Calculated properties

Task: estimate the HSE06 on r2SCAN+rVV10 geometries result for Sc:ZrO2, monoclinic P21/c, with Sc on 6.25% of cation sites, compensating V_O on 1.56% and uncompensated V_O on 3.12% of O sites (unstressed, disorder represented by a single Zr30Sc2O61 quasirandom cell) (remark: not checked against measurements).
Answer: calculated band gap (counting any defect levels) 1.39 eV

Q: What does HSE06 on r2SCAN+rVV10 geometries give for wurtzite GaN with Zn on 25% of the cation sites and Ge on 25% of the cation sites (stress-free, one quasi-random Ga24Zn12Ge12N48 cell, uniform polarization reversal through the layered hexagonal structure)?
A: The calculated band gap (at the transition state) is 1.64 eV.

Task: estimate the r2SCAN+rVV10 result for zinc blende ZnO with Na on 4.17% of the cation sites and Ga on 4.17% of the cation sites (stress-free, one quasi-random Zn44Na2Ga2O48 cell) (remark: the same calculation in HSE06 missed its lab check).
Answer: calculated band gap (counting any defect levels) 0.84 eV

Task: estimate the GGA-PBEsol result for tetragonal (P42/nmc) HfO2 with Tm on 12.5% of the cation sites and compensating vacancies on 3.12% of the O sites (stress-free, one quasi-random Hf28Tm4O62 cell) (remark: not checked against measurements; the tetragonal cell is distorted, and is tetragonal only on average; 4f levels left out).
Answer: calculated band gap (counting any defect levels) 4.25 eV

Q: What does DFT-LDA give for monoclinic Hf0.5Zr0.5O2, space group P21/c, doped with terbium (18.8% of cation sites) and containing 4.69% compensating oxygen vacancies (unstressed, disorder represented by a single Hf13Zr13Tb6O61 quasirandom cell) (remark: not checked against measurements; 4f levels left out)?
A: The calculated band gap (counting any defect levels) is 3.63 eV.

Q: What does HSE give for (Al, Mo) co-doped monoclinic Hf0.5Zr0.5O2 (P21/c) with 12.5% Al and 6.25% Mo on the cation sites (unstressed, disorder represented by a single Hf13Zr13Al4Mo2O64 quasirandom cell) (remark: not checked against measurements)?
A: The calculated band gap (counting any defect levels) is 3.48 eV.

Q: What does r2SCAN+rVV10 give for AlN with dual cation substitution by Sr (8.33%) and Ge (8.33%) in the layered-hexagonal (h-BN-type) phase, layers held planar (unstressed, disorder represented by a single Al40Sr4Ge4N48 quasirandom cell) (remark: the same calculation in HSE06 missed its lab check)?
A: The calculated band gap (counting any defect levels) is 2.45 eV.

Q: What does HSE06 on r2SCAN+rVV10 geometries give for wurtzite AlN with Y on 25% of the cation sites, with the dopants filling adjacent basal planes in turn (stress-free, Al36Y12N48 cell) (remark: this method missed its lab check)?
A: The calculated band gap (counting any defect levels) is 3.46 eV.

Task: estimate the rev-vdW-DF2 result for a vertically stacked bilayer of ZrSSe over ZrS2 (ZrSSe ordered S-Zr-Se from below) in AbC AbC stacking (stacking notation starts at the bottom, capitals mark anions, common in-plane lattice imposed on the layers) (remark: not checked against measurements).
Answer: calculated band gap 0.46 eV

Q: What does HSE06 on r2SCAN+rVV10 geometries give for polar orthorhombic (Pca21) ZrO2 with Y on 3.12% of the cation sites, Gd on 3.12% of the cation sites and compensating vacancies on 1.56% of the O sites (stress-free, one quasi-random Zr30YGdO63 cell, lowest unconstrained path found for polarization reversal in 32 formula units) (remark: 4f levels left out)?
A: The calculated band gap (at the transition state) is 5.10 eV.

Q: What does r²SCAN give for antipolar orthorhombic (Pbca) Hf0.25Zr0.75O2 with Si on 6.25% of the cation sites (stress-free, one quasi-random Zr23Hf7Si2O64 cell) (remark: not checked against measurements)?
A: The calculated band gap (counting any defect levels) is 4.06 eV.

Q: What does HSE06 on r2SCAN+rVV10 geometries give for ZrO2:(Sr,W) in the polar Pca2₁ phase, on 3.12% and 3.12% of cation sites respectively (fully relaxed, one Zr30SrWO64 SQS, lowest unconstrained polarization switching pathway found for 32 f.u.)?
A: The calculated band gap (at the transition state) is 4.39 eV.

Q: What does GGA-PBEsol give for layered hexagonal (held flat) Al0.75Sc0.25N with Zn on 2.08% of the cation sites and Zr on 2.08% of the cation sites (stress-free, one quasi-random Al34Sc12ZrZnN48 cell) (remark: the same calculation in HSE06 missed its lab check)?
A: The calculated band gap (counting any defect levels) is 1.81 eV.

Q: What does GGA-PBEsol give for layered hexagonal (held flat) AlN with Zn on 8.33% of the cation sites and Hf on 8.33% of the cation sites (clamped to the wurtzite phase's (0001) plane at +3% biaxial strain, one quasi-random Al40Zn4Hf4N48 cell) (remark: the same calculation in HSE06 missed its lab check)?
A: The calculated band gap (counting any defect levels) is 2.20 eV.

Q: What does HSE06 on r2SCAN+rVV10 geometries give for orthorhombic Pbca (antipolar) ZrO2 doped with Mg at a 3.12% cation-site fraction and O-deficient through 1.56% compensating and 3.12% uncompensated O-site vacancies (unstressed, disorder represented by a single Zr31MgO61 quasirandom cell) (remark: not checked against measurements)?
A: The calculated band gap (counting any defect levels) is 2.24 eV.

Q: What does HSE06 on r2SCAN+rVV10 geometries give for antimony-doped wurtzite AlN (33.3% of cation sites) (unstressed, disorder represented by a single Al32Sb16N48 quasirandom cell) (remark: this method missed its lab check)?
A: The calculated band gap (counting any defect levels) is 0.81 eV.

Task: estimate the HSE06 on r2SCAN+rVV10 geometries result for polar o-ZrO2 co-doped with cation-site Gd (12.5%) and anion-site F (6.25%) (stress-free, one Zr28Gd4O60F4 SQS, homogeneous ferroelectric reversal along the tetragonal-mediated path) (remark: the tetragonal structure is distorted; 4f levels left out).
Answer: calculated band gap (at the transition state) 5.59 eV

Task: estimate the HSE06 on r2SCAN+rVV10 geometries result for polar orthorhombic (Pca21) ZrO2 with uncompensated vacancies on 1.56% of the O sites ((111) film at -2% biaxial strain, Zr32O63 cell, uniform polarization reversal with the polar and spacer layers swapping roles).
Answer: calculated band gap (at the transition state) 2.03 eV

Q: What does HSE06 on r2SCAN+rVV10 geometries give for a bilayer of H-WSTe (Te-W-S from the bottom) on H-WSTe (S-W-Te from the bottom) in AbA CbC stacking (sites lettered from the bottom, anions in capitals) (remark: not checked against measurements)?
A: The calculated band gap is 1.59 eV.

Q: What does HSE06 on r2SCAN+rVV10 geometries give for polar orthorhombic (Pca21) Hf0.5Zr0.5O2 with Be on 3.12% of the cation sites and compensating vacancies on 1.56% of the O sites ((111) film at 0% biaxial strain, one quasi-random Zr16Hf15BeO63 cell, lowest unconstrained path found for polarization reversal in 32 formula units)?
A: The calculated band gap (at the transition state) is 5.53 eV.

Q: What does r²SCAN give for (Ca, Ta) co-doped monoclinic HfO2 (P21/c) with 3.12% Ca and 6.25% Ta on the cation sites (unstressed, disorder represented by a single Hf29Ta2CaO64 quasirandom cell) (remark: not checked against measurements)?
A: The calculated band gap (counting any defect levels) is 4.11 eV.

Task: estimate the HSE06 on r2SCAN+rVV10 geometries result for rock salt Zn0.67Mg0.33O with Se on 4.17% of the anion sites (stress-free, one quasi-random Zn32Mg16O46Se2 cell) (remark: this method missed its lab check).
Answer: calculated band gap (counting any defect levels) 3.02 eV

Task: estimate the HSE06 on r2SCAN+rVV10 geometries result for GaN with dual cation substitution by Ca (8.33%) and Si (8.33%) in the layered-hexagonal (h-BN-type) phase, layers held planar (film constrained in plane to the (0001) net of the wurtzite phase, equibiaxial strain -2%, alloy modeled by one Ga40Ca4Si4N48 SQS) (remark: this method missed its lab check).
Answer: calculated band gap (counting any defect levels) 2.40 eV

Q: What does GGA-PBEsol give for AlN:Mg (rock salt, 6.25 cation% Mg, 2.08% of N sites vacant for charge compensation) (unstressed, disorder represented by a single Al45Mg3N47 quasirandom cell) (remark: the same calculation in HSE06 missed its lab check)?
A: The calculated band gap (counting any defect levels) is 0.90 eV.

Task: estimate the HSE06 on r2SCAN+rVV10 geometries result for zinc blende AlN co-doped with 8.33% Sr and 8.33% Hf on the cation sites (unstressed, disorder represented by a single Al40Sr4Hf4N48 quasirandom cell) (remark: this method missed its lab check).
Answer: calculated band gap (counting any defect levels) 3.11 eV

Task: estimate the DD-PBE0 on r2SCAN+rVV10 geometries result for perovskite CaTiO3 with 2 Pb for Ca in 8 formula units (one quasi-random cell, stress-free, space group P42mc) (remark: not checked against measurements).
Answer: calculated band gap 3.38 eV

Task: estimate the HSE06 on r2SCAN+rVV10 geometries result for wurtzite-type AlN with lithium substituted on 16.7% and phosphorus on 16.7% of the cation sites (fully relaxed, one Al32Li8P8N48 SQS, lowest unconstrained polarization switching pathway found for 48 f.u.) (remark: the saddle is unconfirmed).
Answer: calculated band gap (at the transition state) 2.32 eV

Task: estimate the HSE06 on r2SCAN+rVV10 geometries result for antipolar orthorhombic (Pbca) Hf0.25Zr0.75O2 with Y on 6.25% of the cation sites and compensating vacancies on 1.56% of the O sites (stress-free, one quasi-random Zr23Hf7Y2O63 cell) (remark: not checked against measurements).
Answer: calculated band gap (counting any defect levels) 5.03 eV

Task: estimate the HSE06 on r2SCAN+rVV10 geometries result for a bilayer of GaSe-type Ga2SSe (Se-Ga-Ga-S from the bottom) on SnS2 in AbC BccB stacking (stacking notation starts at the bottom, capitals mark anions, common in-plane lattice imposed on the layers) (remark: not checked against measurements).
Answer: calculated band gap 1.43 eV

Task: estimate the r2SCAN+rVV10 result for a CuInP2S6-type monolayer of CuInP2Se6 (+4% equibiaxial strain, geometry optimization from a polar initial guess, dipole moment upward) (remark: not checked against measurements).
Answer: calculated band gap 1.02 eV

Q: What does r²SCAN give for polar orthorhombic (Pca21) ZrO2 with Ti on 12.5% of the cation sites (clamped to the polar phase's (111) plane at -2% biaxial strain, in its own lowest orientation, one quasi-random Zr28Ti4O64 cell) (remark: not checked against measurements)?
A: The calculated band gap (counting any defect levels) is 3.41 eV.

Task: estimate the HSE06 on r2SCAN+rVV10 geometries result for (Sr, W) co-doped monoclinic HfO2 (P21/c) with 6.25% Sr and 6.25% W on the cation sites (unstressed, disorder represented by a single Hf28Sr2W2O64 quasirandom cell) (remark: not checked against measurements).
Answer: calculated band gap (counting any defect levels) 3.82 eV